Computed values

| crystal | case | method | remark | result |
|---|---|---|---|---|
| cleavage of cyclo[C(CH2CH3)(SiI2)CHCHCHCH]* into (EtCp)* and SiI2* on the Ru/Si-terminated (110) facet of RuSi (structure type CsCl) | - | optB88-vdW//rev-vdW-DF2 | not checked against measurements | surface reaction energy ΔE, each adsorbate in its own cell 0.31 eV |
| adsorbate-free Al(111) | F atom (in F5Mo; bonded to Mo) of the adsorbed product of the step MoF6 → MoF5* + F*, coverage = 0.91/nm2 | PBEsol ΔSCF on r2SCAN+rVV10 geometries | not checked against measurements; the product may have lower forms; a charge-transfer final state, so the main line may lie higher | F 1s binding energy shift relative to F bonded to Mo in gas-phase MoF6 (work function of the adsorbate-free surface added) -5.67 eV |
| Hf(MeCp)2Me(OMe) adsorbed on bare Cu2O(111) | coverage 0.81 per nm², reacted: split into HfC13H17O (on O) and CH3 (on Cu), 1 Hf-C bond opened | r2SCAN+rVV10 | not checked against measurements; other products may be lower | reactive adsorption energy relative to the gas-phase molecule (negative = exothermic) -2.80 eV |
| bare a-InGaZnO4 | surface Zn atom (bonded to 3 O, and to O of the adsorbate; 1.6 Å below the adsorbate-free surface's top heavy atom) beside intact adsorbed iPrOH, coverage = 0.86/nm2 | r2SCAN+rVV10 | one small patch, and a learned potential made the glass | shortest Zn–O bond 1.90 Å; largest bonded Zn–O distance 2.03 Å; Zn–O bond length to the adsorbate 2.01 Å |